Simulation summary

According to PET-OMAD-S (machine-learned potential), GeWO5 (Amm2) has a Debye temperature (elastic) of 518.1 K. According to PBE+U, NaFe2F7 (Cmmm) has a net magnetization of 0.00 μB/atom. According to PET-MAD-S 1.6 (machine-learned potential), LiInAsCl (P-6m2, hexagonal) has a ΔHf of -0.53 eV atom⁻¹. According to PET-OMat-S (machine-learned potential), a sheet of SnSb2Te4 (+1.6% biaxial strain in its plane) has a lowest zone-centre optic mode frequency (negative when imaginary) of 29.38 cm⁻¹. At the GGA-PBEsol level, FeGe2 (Fmmm, orthorhombic) (+2% (110) biaxial strain) shows a net magnetization of 0.00 μB/atom. At the GGA-PBEsol level, a sheet of AsSbSTe2 (+3% biaxial strain in its plane) (remark: doubtful) shows an E_vac − E_VBM of 5.93 eV. According to DFT-LDA, TaW3 (Pm-3n, cubic) (+2% biaxial strain parallel to (110), zero out-of-plane strain) has a near-Fermi-level density of states (DOS, window half-width ≈ 0.2 eV) of 0.706 states/eV per atom, an energy difference ΔE with respect to the unstrained lattice of 25.53 meV per atom and a half-trace of the in-plane stress tensor (compression negative) of 12.05 GPa. At the MACE-MPA-0 (machine-learned potential) level, HfNbTiO6 (Imm2) shows a volume per atom of 10.4 Å^3/atom.